When SiHCl3 adsorbed on the F-precovered (16.9 nm⁻²), Si-terminated (112) surface of tetragonal MoSi2 (A = 1.24 nm²) is calculated with RPBE//rev-vdW-DF2 (remark: the same calculation in rev-vdW-DF2 missed its lab check on clean surfaces; the surface itself rearranges; may include a further rebuilding of the surface), the adsorption energy (negative values indicate binding) is 0.20 eV and the ΔE_ads relative to the clean surface (positive = weaker adsorption) is -0.03 eV.
When the gas-phase dissociative ionization e⁻ + SnCl2(py) → SnCl2 + pyridine⁺ + 2 e⁻ (py: pyridine) is calculated with B2GP-PLYP-D3(BJ)//ωB97X-D3(BJ) (remark: not checked against measurements), the thermochemical threshold at 0 K is 10.20 eV.
When an O atom (bonded to 2 In, 1 Ga and 1 Zn; 3.17 Å from the defect) at an O vacancy holding one H (charge -1; as H on metal; the missing O was bonded to 1 In, 1 Ga and 2 Zn; nearest metals In at 1.8 Å, Zn at 2.0 Å, Zn at 2.3 Å, Ga at 2.7 Å and Ga at 3.5 Å) in amorphous In-Ga-Zn oxide (In:Ga:Zn = 2:1:1) is calculated with LAK on r2SCAN geometries (remark: such values missed their lab check; a learned potential made the glass; it may ionize in a larger cell; metals trap two of the electrons, and in HSE06 such forms are almost never as stable as charge +1), the ¹⁷O quadrupolar coupling constant C_Q is -1.31 MHz.
We ran HSE06 ΔSCF on r2SCAN+rVV10 geometries on an N atom (in C12H33N4Zr; bonded to H, 2 C and Zr; donating an H bond to O) of reacted Zr(NEtMe)4 (turned into C12H33N4Zr (with H from the slab, on O)) on alpha-quartz SiO2(0001) bearing 9.7 geminal silanol groups per square nanometer (adsorption density 0.70 nm⁻²) (remark: its lab check passed, but had no case like this; other products may be lower) and found that its N 1s core-electron binding energy (CEBE) from the adsorbate-free substrate's vacuum level on a scale anchored to one measured line is 405.39 eV.
When cobalt in an interstitial position (Co_i) in baddeleyite-type HfO2 (spin state with total moment 1 μB for defect charge 0 and 0 μB for defect charge -1) is calculated with r²SCAN, the ΔQ (0/-1) is 2.71 amu^½ Å and the maximum atomic displacement between charge states 0 and -1 is 0.15 angstrom.
We ran LDA on the polar Pca2₁ phase of HfO2 with 6.25 cat.% Y and compensating vacancies on 1.56% of O sites ((001)-oriented film, ε = +1% (biaxial), one Hf30Y2O63 special quasirandom structure, monodomain, x1 along the long cell axis, x3 along P referenced to fluorite) (remark: not checked against measurements) and found that its C11 is 369 GPa, its C22 is 390 GPa, its C33 is 373 GPa, its C23 is 128 GPa, its C13 is 119 GPa and its C12 is 141 GPa.
When rhodium incorporated on the tungsten sublattice (RhW) in 2H-WSe2 (P63/mmc) is calculated with r2SCAN+rVV10 with HSE06 band edges (remark: less sure for a partly filled d or f shell; a charge may not be stable), the double acceptor level (2−/−) above Ev is 1.39 eV and the double acceptor level (2−/−) below Ec is 0.11 eV.
When the Σ7 (21-30)[0001] symmetric tilt grain boundary in hcp Zr is calculated with r²SCAN (remark: this method missed its lab check; a lower structure may exist; may depend on the cell's size), the EGB is 0.507 J/m^2 and the interfacial excess volume per unit area is 0.01 angstrom.
We ran rev-vdW-DF2 on Ti(HI)(NH)I2 on the N/Ti-terminated (100) surface of TiN (remark: some starts fell apart, so it may be short-lived) and found that its nearest-neighbour Ti_ads–N_surf distance is 1.98 angstrom, its shortest bond between an Ti atom of the adsorbate and an Ti atom of the surface is 2.81 angstrom, its nearest-neighbour I_ads–Ti_surf distance is 3.00 angstrom, its nearest-neighbour N_ads–Ti_surf distance is 2.04 angstrom, its largest Ti-I bond length inside the adsorbate is 3.14 angstrom and its r(I–H) within the adsorbate is 1.66 angstrom.
We ran r²SCAN on an O atom (bonded to 2 In and 1 Ga; 2.72 Å from the defect) at interstitial H (charge -1; as a hydroxyl; nearest metals In at 2.4 Å, In at 2.4 Å, In at 2.5 Å, In at 2.9 Å and Ga at 3.0 Å) in amorphous indium gallium zinc oxide with an atomic ratio of In:Ga:Zn = 4:1:1 (remark: such values missed their lab check; a learned potential made the glass; metals trap two of the electrons, and in HSE06 such forms are almost never as stable as charge +1; includes a lasting rearrangement of the glass) and found that its ¹⁷O quadrupolar coupling constant C_Q is 5.28 MHz and its electric field gradient asymmetry parameter is 0.29.
When an isolated pair of neutral He and Zn atoms (lowest electronic state found) is calculated with scalar-relativistic r2SCAN, the highest occupied orbital eigenvalue εH at 0.6 Å is -3.86 eV, the highest occupied orbital eigenvalue εH at 0.7 Å is -3.88 eV, the highest occupied orbital eigenvalue εH at 0.8 Å is -3.96 eV, the highest occupied orbital eigenvalue εH at 0.9 Å is -4.09 eV, the highest occupied orbital eigenvalue εH at 1 Å is -4.24 eV and the highest occupied orbital eigenvalue εH at 1.1 Å is -4.39 eV.
We ran r2SCAN-D4//ωB97X-D3(BJ) on gaseous RuH2F⁻ (triplet, anion of: fluorodihydridoruthenium) (remark: the singlet is spin-contaminated, so the true gap is probably about twice this) and found that its singlet energy relative to the triplet (without ZPE) is 0.43 eV.
When MgO in the rock-salt structure (commensurate (001) film on TiN, space group I4/mmm, indexed on the pseudocubic cell with a ≤ b) is calculated with PBEsol on r2SCAN+rVV10 geometries (remark: not checked against measurements; functionals give different space groups), the average magnesium Born charge along a is 1.97 e, the avg. Mg Born effective charge (BEC, bb component) is 1.97 e, the average Born effective charge of Mg along the c axis is 1.96 e, the average oxygen Born charge along a is -1.97 e, the avg. O Born effective charge (BEC, bb component) is -1.97 e and the average Born effective charge of O along the c axis is -1.96 e.
We ran LAK + Boltzmann transport with a constant mean free path on TaRh2 (Pnma) (r2SCAN structure, axes b < a < c) (remark: the same calculation in r2SCAN missed its lab check) and found that its ordinary low-field Hall coefficient RH for B ∥ a at 295 K (negative for electrons) is 2.31 ×10⁻¹⁰ m³/C, its ordinary RH at 295 K (H ∥ b, low-field limit, negative if electron-like) is 9.34 ×10⁻¹⁰ m³/C, its normal Hall coefficient at 295 K in a weak magnetic field parallel to c (negative for n-type conduction) is 16.7 ×10⁻¹⁰ m³/C and its ordinary ⟨RH⟩ (295 K, B → 0, orientation average) is 9.46 ×10⁻¹⁰ m³/C.
We ran RPBE//rev-vdW-DF2 on the elementary step CH3C(CH2)C(CH3)CHO* + * → CH3C(CH)C(CH3)CHO* + H* on Ru(10-15) (remark: not checked against measurements) and found that its reaction energy with each species adsorbed separately is 0.72 eV.
We ran ωB97M-V//ωB97X-D3(BJ) on the removal of NH3 from gaseous GaCl3(NH3) to leave GaCl3 (remark: not checked against measurements) and found that its bond strength (BDE, 0 K) is 1.29 eV.